Formula; System; Method; Remark; Result
a-SiO₂ with 4.1 OH/nm²; "reaction O-H* + (O)2Al(OiPr)* → (O)3Al* + iPrOH (later ligand exchange; following O-H* + AlMe2(OiPr) → O-AlMe(OiPr)* + CH4 and then O-H* + O-AlMe(OiPr)* → (O)2Al(OiPr)* + CH4; the grafted Al is bonded to two O, one OH and one Si of the surface), cell cross-section 1.45 nm² parallel to the surface"; transition-state theory on ωB97M-V//r2SCAN+rVV10; "r2SCAN+rVV10 missed its lab check on barriers; one patch of a glass that a learned potential made; the products lie above the transition state"; "decadic logarithm of the kinetic constant for passing over the barrier, k in s⁻¹, at 100 °C 5.5; decadic logarithm of the kinetic constant for passing over the barrier, k in s⁻¹, at 200 °C 6.9; decadic logarithm of the kinetic constant for passing over the barrier, k in s⁻¹, at 300 °C 7.8; decadic logarithm of the kinetic constant for passing over the barrier, k in s⁻¹, at 400 °C 8.4"
H-passivated Si(001)-(2×1) with +3.0% biaxial in-plane strain; reaction H* + H* → H2(g) (recombinative desorption) at neighbouring atoms of two dimers in one row (Si-H and Si-H), cell cross-section 2.51 nm² parallel to the surface; transition-state theory on rev-vdW-DF2//r2SCAN+rVV10; r2SCAN+rVV10 missed its lab check on barriers; "decadic logarithm of the kinetic constant for passing over the barrier, k in s⁻¹, at 400 °C -1.4; decadic logarithm of the kinetic constant for passing over the barrier, k in s⁻¹, at 600 °C 2.1; decadic logarithm of the kinetic constant for passing over the barrier, k in s⁻¹, at 800 °C 4.3; decadic logarithm of the kinetic constant for passing over the barrier, k in s⁻¹, at 1000 °C 5.9"
otherwise H-covered Si(110); "reaction SiH3CH3(g) → SiH2CH3* + H* (dissociative adsorption; SiH2CH3 goes to the Ge atom and H to the Si atom) at two bonded surface atoms (bare Si and bare Ge), 1.25 nm² cell"; transition-state theory on r2SCAN+rVV10; this method missed its lab check on barriers; "log₁₀ of the first-order rate constant for reaction from the adsorbed state, in s⁻¹, at 800 °C 10.3; log₁₀ of the first-order rate constant for reaction from the adsorbed state, in s⁻¹, at 1000 °C 10.6"
β-Si₃N₄(0001) with 6.0 surface NH₂ and 6.0 surface NH species per square nanometre; "reaction N-GaMe2* + NH3 → N-GaMe(NH2)* + CH4 (co-reactant's ligand exchange; following N-H* + GaMe3 → N-GaMe2* + CH4; the grafted Ga is bonded to one N and one NH2 of the surface), cell cross-section 1.50 nm² parallel to the surface"; transition-state theory on rev-vdW-DF2//r2SCAN+rVV10; r2SCAN+rVV10 missed its lab check on barriers; "log₁₀ of the first-order rate constant for reaction from the adsorbed state, in s⁻¹, at 300 °C 1.5; log₁₀ of the first-order rate constant for reaction from the adsorbed state, in s⁻¹, at 400 °C 3.4"